With PBEsol+DMFT, we obtain for the (101̄0) surface of VMgN₂ (R3̄m, #166) (6.7 Å film) a largest lasting moment of a d shell in the paramagnet of 1.074 μB, a largest instantaneous moment of a d shell of 1.972 μB and a mass enhancement of the quasiparticles of 1.974. With DFT-PBEsol, we obtain for RhTa (Pmma, #51) a density of states within about 0.4 eV of the Fermi level of 0.816 states/eV per atom.